{"compound": "the gas-phase dissociation Fe(C4H6)⁺ → Fe⁺ + 1,3-C4H6", "system": "ligand: butadiene", "method": "ωB97M-V//ωB97X-D3(BJ)", "remark": "not checked against measurements; a ground state's spin is unsure", "energy change on dissociation at 0 K [eV]": 2.57}
{"compound": "F⁻ formation from gas-phase AlOF⁻ by neutral loss of AlO", "method": "ωB97M-V//ωB97X-D3(BJ)", "remark": "not checked against measurements", "energy change on dissociation at 0 K [eV]": 4.08}
{"compound": "removal of one neutral bromine atom from gaseous ScBr₂(NH₂)⁻ to leave ScBr(NH₂)⁻", "method": "ωB97M-V//ωB97X-D3(BJ)", "remark": "not checked against measurements", "energy change on dissociation at 0 K [eV]": 4.83}
{"compound": "the gas-phase dissociation SeMe(vinyl)⁻ (in loosely held pieces) → Se(vinyl)⁻ + CH3", "method": "ωB97M-V//ωB97X-D3(BJ)", "remark": "not checked against measurements; the ion is at best metastable", "energy change on dissociation at 0 K [eV]": 0.13}
{"compound": "gas-phase dissociation Ge(NMe2)3⁺ → Ge(NMe2)2⁺ + NMe2", "method": "ωB97M-V//ωB97X-D3(BJ)", "remark": "not checked against measurements", "energy change on dissociation at 0 K [eV]": 2.74}
{"compound": "IrHF₂ + F⁺ dissociation channel of isolated IrHF₃⁺", "method": "ωB97M-V//ωB97X-D3(BJ)", "remark": "not checked against measurements", "energy change on dissociation at 0 K [eV]": 10.00}
{"compound": "removal of one neutral bromine atom from gaseous SnF₂Br⁻ to leave SnF₂⁻", "method": "ωB97M-V//ωB97X-D3(BJ)", "remark": "not checked against measurements", "energy change on dissociation at 0 K [eV]": 4.02}
{"compound": "removal of one neutral fluorine atom from gaseous CFBrI₂⁻ to leave CBrI₂⁻", "method": "ωB97M-V//ωB97X-D3(BJ)", "remark": "not checked against measurements", "energy change on dissociation at 0 K [eV]": 3.77}
{"compound": "dissociation of FeI(CO)₄⁺ into FeI(CO)₃ and CO⁺ in the gas phase", "method": "ωB97M-V//ωB97X-D3(BJ)", "remark": "not checked against measurements; a ground state's spin is unsure", "energy change on dissociation at 0 K [eV]": 7.28}
{"compound": "the gas-phase dissociation VO(OiPr)3⁺ → VO(OiPr)2 + OiPr⁺ (rearranged)", "method": "ωB97M-V//ωB97X-D3(BJ)", "remark": "not checked against measurements", "energy change on dissociation at 0 K [eV]": 0.05}
{"compound": "gas-phase dissociation SiMe2(tBu)⁺ → SiMe2 + tBu⁺", "method": "ωB97M-V//ωB97X-D3(BJ)", "remark": "not checked against measurements; unsure, as CCSD(T) disagrees", "energy change on dissociation at 0 K [eV]": 2.86}
{"compound": "the gas-phase dissociation SiCl2(SMe)⁺ → SiCl(SMe)⁺ + Cl", "method": "ωB97M-V//ωB97X-D3(BJ)", "remark": "not checked against measurements", "energy change on dissociation at 0 K [eV]": 4.51}